1. surface-hydroxylated m-HfO₂(-111) (2.3 OH_t and 2.3 OH_br per nm²), surface Hf atom (bonded to 7 O, and to O of the adsorbate; 1.8 Å below the adsorbate-free surface's top heavy atom) beside adsorbed atomic O, θ = 0.76 nm⁻²: PBEsol ΔSCF on r2SCAN+rVV10 geometries (remark: its lab check passed, but had no case like this; its calibration, in a metal, may not carry over; less sure for a transition metal in a compound) Hf 4f7/2 core-level binding energy (CLBE, from the surface's pre-adsorption vacuum level, aligned to one measured peak) 21.09 eV